{"formula": "NiMo3S4", "sg": "P-1", "xc": "r2SCAN", "states at the Fermi level per eV per atom of its element (Ni 3d)": 0.67, "states at the Fermi level per eV per atom of its element (Mo 4d)": 0.45, "states at the Fermi level per eV per atom of its element (S 3p)": 0.16}
{"formula": "LiAg2InCl6", "sg": "R3", "xc": "r2SCAN shifted to the HSE06 gap", "refractive index at long wavelengths": 1.87, "electronic permittivity": 3.51, "refractive index at 589 nm": 1.91, "birefringence at long wavelengths": 0.035, "birefringence at 589 nm": 0.039, "Abbe number": 31}
{"formula": "CaCu2Ge", "sg": "P63/mmc", "xc": "r2SCAN", "field gradient Vzz (Ca) [×10²¹ V/m²]": -1.74, "field gradient's asymmetry (Ca)": 0.00, "quadrupole coupling size (Ca) [MHz]": 1.72, "highest NQR line (Ca) [MHz]": 0.368, "field gradient Vzz (Cu) [×10²¹ V/m²]": 4.90, "field gradient's asymmetry (Cu)": 0.00}
{"formula": "Y3Pt2AgIn3", "sg": "P-62m", "xc": "r2SCAN", "mean Bader charge (Y) [e]": 1.73, "mean Bader charge (Pt) [e]": -1.88, "mean Bader charge (Ag) [e]": -0.91, "mean Bader charge (In) [e]": -0.17}
{"formula": "hexagonal Ba3Pd2Ga4 intermetallic", "sg": "P-6m2, hexagonal", "xc": "r2SCAN", "mean Bader charge (Ba) [e]": 1.24, "mean Bader charge (Pd) [e]": -0.88, "mean Bader charge (Ga) [e]": -0.49}
{"formula": "tetragonal TaPt12Sn3 intermetallic", "sg": "P4/mmm, tetragonal", "xc": "r2SCAN", "mean interband ε2 from 800 to 2500 nm": 23}
{"formula": "orthorhombic MgCoGa intermetallic", "sg": "Imma, orthorhombic", "xc": "r2SCAN", "width of hyperbolic range [eV]": 0.00, "mean interband ε2 from 800 to 2500 nm": 30}
{"formula": "tetragonal Mg3HfRh4 intermetallic", "sg": "P4/mmm, tetragonal", "xc": "r2SCAN", "plasma frequency [eV]": 5.22, "rms Fermi velocity [×10⁵ m/s]": 6.72, "resistivity times mean free path [×10⁻¹⁶ Ω m²]": 12.5, "lowest plasma frequency [eV]": 5.11, "highest plasma frequency [eV]": 5.28, "resistivity times mean free path along best axis [×10⁻¹⁶ Ω m²]": 12.1}
{"formula": "monoclinic Sr2SnTe2S2", "sg": "P21/m, monoclinic", "xc": "r2SCAN+rVV10 shifted to the HSE06 gap", "refractive index at 589 nm (along b)": 2.58, "refractive index at 589 nm (perpendicular to the bc plane)": 2.73, "refractive index at 589 nm (along c)": 4.56}
{"formula": "orthorhombic BaCa2Zr2O7 (barium calcium zirconium oxide)", "sg": "Imm2, orthorhombic", "xc": "r2SCAN", "electron density of states mass [m_e]": 0.91, "effective density of conduction states at 300 K [per cm³]": 2.2e+19, "distance to the next conduction band [eV]": 0.12, "hole mass [m_e]": 1.9, "hole density of states mass [m_e]": 4.0, "effective density of valence states at 300 K [per cm³]": 2e+20}
{"formula": "orthorhombic Sr3Ir2Ga9 intermetallic", "sg": "Immm, orthorhombic", "xc": "r2SCAN", "states at Fermi level with spin-orbit coupling [per eV per atom]": 0.30}
{"formula": "orthorhombic Ag2SnSe3 (silver tin selenide)", "sg": "Fdd2, orthorhombic", "xc": "r2SCAN+rVV10", "shear modulus [GPa]": 10.3, "Young's modulus [GPa]": 28.4, "Poisson ratio": 0.38, "density [g/cm³]": 6.02, "hydrostatic bulk modulus [GPa]": 39.7, "universal anisotropy index": 2.1, "measured": "Ag2SnSe3 (cubic): density 7.05 g/cm³ (synthesized at 6.5 GPa and 1000 C, X-ray density)"}
{"formula": "tetragonal MgGa5Al intermetallic", "sg": "P4/mmm, tetragonal", "xc": "r2SCAN", "unscreened plasma energy of free electrons [eV]": 8.64, "least unscreened plasma energy over polarisations [eV]": 8.46, "lowest plasmon [eV]": 13.87, "plasmonic quality −ε1/ε2 at 633 nm": 1.1, "sunlight absorbed by an opaque piece [%]": 17, "daylight through a 10 nm film [%]": 8}
{"formula": "cubic IrCuZnGa intermetallic", "sg": "F-43m, cubic", "xc": "r2SCAN", "interband ε2 (3 eV)": 7.0, "interband ε2 (5 eV)": 7.1}
{"formula": "hexagonal CaLaNi2Sb2 (calcium lanthanum nickel antimonide)", "sg": "P63/mmc, hexagonal", "xc": "r2SCAN", "volume [Å³ per atom]": 23.3}
{"formula": "tetragonal HfTiMnCo intermetallic", "sg": "P4mm, tetragonal", "xc": "r2SCAN + SOC", "orbital moments (spins along a, Mn) [μB]": 0.000, "orbital moments (spins along a, Co) [μB]": 0.042}
{"formula": "orthorhombic Ni6Cu5Zn intermetallic", "sg": "Immm, orthorhombic", "xc": "r2SCAN", "mean Bader charge (Ni) [e]": -0.07, "mean Bader charge (Cu) [e]": 0.02, "mean Bader charge (Zn) [e]": 0.30}
{"formula": "monoclinic LaRhSn intermetallic", "sg": "C2/m, monoclinic", "xc": "r2SCAN", "plasma frequency [eV]": 2.82, "rms Fermi velocity [×10⁵ m/s]": 4.79, "resistivity times mean free path [×10⁻¹⁶ Ω m²]": 31.8, "lowest plasma frequency [eV]": 2.32, "highest plasma frequency [eV]": 3.07, "resistivity times mean free path along best axis [×10⁻¹⁶ Ω m²]": 28.1}
{"formula": "Sr2Ir3PdGe4", "sg": "P-4m2", "xc": "r2SCAN", "interband ε2 (3 eV)": 7.0, "interband ε2 (5 eV)": 5.7}
{"formula": "monoclinic Mg3Ru5P4 (magnesium ruthenium phosphide)", "sg": "Pm, monoclinic", "xc": "r2SCAN", "shear modulus [GPa]": 72.8, "Young's modulus [GPa]": 192, "Poisson ratio": 0.32, "density [g/cm³]": 6.89, "hydrostatic bulk modulus [GPa]": 171, "universal anisotropy index": 0.47}
{"formula": "rhombohedral La3MgFe8 intermetallic", "sg": "R3m, rhombohedral", "xc": "r2SCAN", "states at the Fermi level per eV per atom of its element (La 5d)": 0.48, "states at the Fermi level per eV per atom of its element (La 4f)": 0.078, "states at the Fermi level per eV per atom of its element (Fe 3d)": 0.71}
{"formula": "hexagonal NaTl intermetallic", "sg": "P63/mmc, hexagonal", "xc": "r2SCAN", "plasma frequency [eV]": 2.15, "rms Fermi velocity [×10⁵ m/s]": 5.22, "resistivity times mean free path [×10⁻¹⁶ Ω m²]": 59.5, "lowest plasma frequency [eV]": 0.88, "highest plasma frequency [eV]": 2.56, "resistivity times mean free path along best axis [×10⁻¹⁶ Ω m²]": 42.2}
{"formula": "Cr2NiRh5", "sg": "I4/mmm", "xc": "r2SCAN", "mean Bader charge (Cr) [e]": 0.99, "mean Bader charge (Ni) [e]": 0.02, "mean Bader charge (Rh) [e]": -0.40}
{"formula": "monoclinic Ag4Au3Sn2 intermetallic", "sg": "C2/m, monoclinic", "xc": "r2SCAN", "mean interband ε2 from 800 to 2500 nm": 49}